First-principles data

BaNiPdGa [P2/m], periodic 1/1 multilayer
functional: SevenNet-0 (machine-learned potential)
G_Hill: 20.70 GPa
E_Hill: 54.90 GPa
Voigt-Reuss-Hill Poisson ratio ν_VRH: 0.326
longitudinal sound velocity vl (polycrystalline): 3.468 km/s
polycrystalline shear wave velocity: 1.763 km/s
elastic Debye temperature θD: 206.2 K

HfIr [P4/mmm]
functional: SevenNet-l3i5 (machine-learned potential)
ΔEf: -0.90 eV atom⁻¹
measured: HfIr (phase not stated): formation enthalpy -196.1 kJ/mol (crystal structure not reported)

Hf2RuRh [P4/mmm], 1 + 1 superlattice
functional: RPA@r²SCAN
remark: doubtful: it includes the strain energy of another functional's geometry
ΔEf: -0.82 eV atom⁻¹

Sr2Mg4CuAu [Amm2], 1 + 1 superlattice
functional: PET-MAD-S 1.6 (machine-learned potential)
K0: 36 GPa